First-principles data

ZrO$_{2}$ (polar orthorhombic Pca2₁) doped with In on 6.25% of the cation sublattice and charge-balanced by vacancies on 1.56% of O sites ((001) film at 0% biaxial strain, one quasi-random Zr30In2O63 cell) was studied in r2SCAN+rVV10, where its average QTAIM atomic charge of In equals 2.00 e, its average QTAIM atomic charge of Zr equals 2.69 e and its average QTAIM atomic charge of O equals -1.34 e.
low-density amorphous InGaZnO$_{4}$ (5.53 g/cm³) with an O vacancy (168-atom sample no. 3) was studied in HSE06 (relaxed in HSE06) + transition-state theory with r2SCAN prefactors (remark: a learned potential made the glass; not checked against measurements; corrected for the glass's own relaxation), where its log D (base 10, D in cm²/s) at 100 °C with E$_{F}$ pinned at the CBM and trapping in the 0 charge state equals -18.8, its log D (base 10, D in cm²/s) at 200 °C with E$_{F}$ pinned at the CBM and trapping in the 0 charge state equals -15.3, its log D (base 10, D in cm²/s) at 300 °C with E$_{F}$ pinned at the CBM and trapping in the 0 charge state equals -12.9 and its log D (base 10, D in cm²/s) at 400 °C with E$_{F}$ pinned at the CBM and trapping in the 0 charge state equals -11.3.
The initial uptake of trimethylgallium with no inhibitor on bare TiN(100) vs. amorphous SiO$_{2}$ (4.1 OH nm⁻²) (precursor at 10 Pa) was studied in transition-state theory on optB88-vdW//r2SCAN+rVV10 (no better than guessing on published processes) (remark: r2SCAN+rVV10 missed its lab check on sticking probabilities; first steps on ideal surfaces, not a film's selectivity; one patch of a glass that a learned potential made; the limits are for a further step that takes 1 s or no time; the slab has a lower form; this approach missed its lab check on selectivity; uptake on TiN(100) may be too high), where its lower-bound estimate of the decadic logarithm of the uptake-rate ratio of TiN(100) to SiO$_{2}$ at 150 °C equals -10.4, its lower-bound estimate of the decadic logarithm of the uptake-rate ratio of TiN(100) to SiO$_{2}$ at 250 °C equals -9.8, its lower-bound estimate of the decadic logarithm of the uptake-rate ratio of TiN(100) to SiO$_{2}$ at 350 °C equals -8.4, its upper limit of log10 of the uptake rate on TiN(100) over that on SiO$_{2}$ at 150 °C equals 0.1, its upper limit of log10 of the uptake rate on TiN(100) over that on SiO$_{2}$ at 250 °C equals -5.0 and its upper limit of log10 of the uptake rate on TiN(100) over that on SiO$_{2}$ at 350 °C equals -4.3.
An O atom (bonded to 1 In, 1 Ga and 1 Zn at 1.86 to 2.23 Å) in a-InGaZnO (In:Ga:Zn = 1:1:2) (defect-free, quenched sample 1) was studied in r2SCAN (remark: such values missed their lab check; a learned potential made the glass), where its C_Q(¹⁷O) equals 4.96 MHz and its quadrupolar asymmetry equals 0.37.